{"compound": "BaSi(PO4)2", "space_group": "C2/m", "method": "an estimate of Ce³⁺'s light (r2SCAN+U ΔSCF and a learned potential's force constants, scaled to measurement)", "estimated Ce³⁺ 5d–4f photoluminescence (PL) energy [eV]": 4.02}
{"compound": "SrMg2Ga2N4", "space_group": "Cm", "method": "an estimate of Ce³⁺'s light (r2SCAN+U ΔSCF and a learned potential's force constants, scaled to measurement)", "estimated Ce³⁺ 5d–4f photoluminescence (PL) energy [eV]": 2.31}